Simulation summary

crystal, system, functional, remark, lower limit of log10 of the uptake-rate ratio Cu(111)/SiO2 at 150 °C, lower limit of log10 of the uptake-rate ratio Cu(111)/SiO2 at 250 °C, lower limit of log10 of the uptake-rate ratio Cu(111)/SiO2 at 350 °C, upper limit of log10 of the uptake rate on Cu(111) over that on SiO2 at 150 °C, upper limit of log10 of the uptake rate on Cu(111) over that on SiO2 at 250 °C, upper limit of log10 of the uptake rate on Cu(111) over that on SiO2 at 350 °C
bare Cu(111) vs. a-SiO2 (4.1 OH/nm²), "initial uptake of tetrakis(dimethylamido)zirconium after the inhibitor acetylacetone (enol) (100 Pa; a layer with a one-molecule gap in each cell wherever it stays), precursor pressure of 10 Pa", transition-state theory on r2SCAN+rVV10 (no better than guessing on published processes), "this method missed its lab check on sticking probabilities; first steps on ideal surfaces, not a film's selectivity; one patch of a glass that a learned potential made; the limits are for a further step that takes 1 s or no time; the slab has a lower form; this approach missed its lab check on selectivity; uptake on Cu(111) may be too high; uptake on SiO2 may be too high", -11.8, -13.7, -14.9, 0.0, 0.0, -0.1